r2SCAN+rVV10 predicts that Cs2Tl2HgSe4 (P-1, #2) has a cell volume per atom of 34.7 Å³ per atom.
r2SCAN+U gives RaFeF6 (C2/m, #12) a magnetic moment per atom of 0.50 Bohr magnetons per atom.
r2SCAN+rVV10 gives Ag2MgAsSe4 (I-4, #82) a reflectance dip wavelength of 520 nm and a reflectivity at the dip of 22 %.
r2SCAN predicts that ScZnIn (P63mc, #186) has a lightness (L*) of 75, a CIELAB red-green coordinate a* of 2, a yellowness (b*) of 5 and a C*_ab of 6.
r2SCAN gives YHf2Co9 (R-3m, #166) an Y 4d PDOS at E_F (states/eV/Y atom) of 0.48, a Hf 5d PDOS at E_F (states/eV/Hf atom) of 0.56 and a Co 3d PDOS at E_F (states/eV/Co atom) of 1.14.
r2SCAN predicts that HfTi2Ru (P4/mmm, #123) has a DOS at the Fermi level of 0.94 per eV per atom.
r2SCAN+rVV10 gives Cu2PuBr6 (P21/c) a closest Cu–Br contact distance of 2.36 Å and a closest Pu–Br contact distance of 2.77 Å.
r2SCAN predicts that ScHf2Zr4 (R-3m) has a hyperbolic spectral bandwidth Δ(ħω) of 0.00 eV and an average interband ε₂ between 800 and 2500 nm of 44.
r2SCAN gives Sr2MgPd4Ge3 (P-4m2, #115) a lightness (L*) of 82, a CIELAB red-green coordinate a* of -2, a yellowness (b*) of 14 and a C*_ab of 15.
r2SCAN gives Ba2Mg3GaSn4 (P-4m2, #115) a Bader partial charge averaged over Ba sites of 1.25 e, a Bader partial charge averaged over Mg sites of 1.44 e, a Bader partial charge averaged over Ga sites of -0.18 e and a Bader partial charge averaged over Sn sites of -1.66 e.
r2SCAN predicts that Ca4CuIn (C2/c, #15) has a 400–700 nm absorption cross section per volume of a sphere in water in the small-particle limit of 44 μm²/μm³ and a 700–1350 nm absorption cross section per volume of a sphere in water in the small-particle limit of 5.8 μm²/μm³.
r2SCAN predicts that Rh2PtZn (Cm) has a 400–700 nm absorption cross section per volume of a sphere in water in the small-particle limit of 11 μm²/μm³ and a 700–1350 nm absorption cross section per volume of a sphere in water in the small-particle limit of 2.8 μm²/μm³.
r2SCAN predicts that Rh2VO6 (P321, #150) has a plasma frequency ω_p of 0.98 eV, a square root of the mean-square Fermi velocity of 0.97 ×10⁵ m/s, a ρ·λ of 53.4 ×10⁻¹⁶ Ω m², a plasma frequency along the direction where it is lowest of 0.86 eV, a plasma frequency along the direction where it is highest of 1.19 eV and a ρλ product along the best axis of 38.0 ×10⁻¹⁶ Ω m².
r2SCAN gives SrMg2ZnIn4 (R-3m) an ε″ (interband, 3 eV) of 9.1 and an ε″ (interband, 5 eV) of 2.0.
r2SCAN gives Ag2CdGeS4 (Pna21, #33) a shear modulus of elasticity of 15.6 GPa, an E of 43.0 GPa, a negative ratio of transverse to axial strain of 0.38, a density ρ of 4.76 g cm⁻³, a bulk modulus of 58.3 GPa and a universal anisotropic index of 0.25. Measurements on it find a density of 4.827 g/cm³ (orthorhombic, Pna2_1, X-ray density).
r2SCAN+rVV10 predicts that Ba7InSb2O2 (I4/mmm, #139) has a cell volume per atom of 34.7 Å³ per atom.